Simulation summary

We ran HSE06-D3(BJ)//r²SCAN+rVV10 with a CCSD(T) cluster correction on the etch step (*CH2)Si(CH3)3 + HF(g) → *CH3 + SiF(CH3)3(g) (HF breaking the last Si-C back bond) on single-silanol-terminated (101) surface of α-cristobalite SiO2 with a hydroxyl density of 4.9 nm⁻² (simulation cell of 1.63 nm²) (remark: r2SCAN+rVV10 missed its lab check on barriers) and found that its intrinsic activation barrier (referenced to the adsorbed reactants) is 1.67 eV, its E_TS (relative to separated reactants) is 1.06 eV and its E_a,rev (from adsorbed products) is 2.88 eV.